BaScSb in P4/nmm, No. 129; DFT (PBEsol) (remark: without LO-TO splitting); highest optical phonon frequency at Γ 226 cm-1
ordered Zn2Sn0.5Si0.5O4 in F-43m, No. 216; PET-OMAD-S (machine-learned potential) (remark: without LO-TO splitting); highest optical phonon frequency at Γ 744 cm-1
CsRbSrSe2O8 in R3m, No. 160; r2SCAN+D3(BJ) (remark: without LO-TO splitting); highest optical phonon frequency at Γ 912 cm-1
KInAg2F4 in Pm, No. 6; r2SCAN meta-GGA (remark: without LO-TO splitting); highest optical phonon frequency at Γ 362 cm-1
BaIn2P2 in R-3m, No. 166; PET-OMat-S+D3(BJ) (machine-learned potential) (remark: without LO-TO splitting); highest optical phonon frequency at Γ 264 cm-1
In2BiS in R-3m, No. 166; r2SCAN meta-GGA (remark: doubtful: it relaxed to a cell whose proportions differ from the given one's by over 8%; without LO-TO splitting); highest optical phonon frequency at Γ 132 cm-1
W2Al in I4/mmm, No. 139, same cell size and shape as V2Al; rev-vdW-DF2 (remark: without LO-TO splitting); highest optical phonon frequency at Γ 380 cm-1
Ru2Ni3Ag in P4/mmm, No. 123; r2SCAN meta-GGA (remark: without LO-TO splitting); highest optical phonon frequency at Γ 255 cm-1